First-principles data

HISS+SOC predicts that ordered Rb0.5K0.5AsF4 (C2) has a calculated E_gap of 6.98 eV.
r²SCAN predicts that ordered Mg0.75Zn0.25Se (Amm2) has an average nearest-neighbor distance around Zn (CN = 4) of 2.486 Å.
PET-MAD-S 1.6 (machine-learned potential) predicts that ordered GaSb0.2As0.8 (I-4m2) (remark: without LO-TO splitting) has a highest optical phonon frequency at Γ of 271 cm-1.
HSE gives LiNbFeSn (F-43m) a cell length a of 6.076 Å, a density ρ of 8.124 g/cm3, a mean NN distance of 2.631 Å and an average nearest-neighbor distance around Fe (CN = 8) of 2.631 Å.
HSE gives TiSi2-type RuAl2 (uniaxial strain ∥ [010]: +0.75%) a lowest ω_opt(Γ) (< 0 if imaginary) of 135.0 cm-1.
WC predicts that CaMnSiCO6 (R3) has a largest single-site spin moment (m_max) of 4.397 μ_B.
evGW0@r2SCAN predicts that ordered BeSn0.5Si0.5As2 (I-4) ((110) in-plane biaxial strain of -1.6%) has a calculated E_gap of 1.26 eV.
GGA-PBEsol gives Y4Ru3In (P4/mmm) a lowest ω_opt(Γ) (< 0 if imaginary) of 72.47 cm-1, a phonon-induced electrical resistivity parallel to the basal plane at 300 K of 17.09 μΩ cm, a c-axis electron-phonon resistivity at 300 K of 12.63 μΩ cm, an electron-phonon coupling constant λ of 0.263 and an electron mean free path λ (300 K) of 9.954 nm.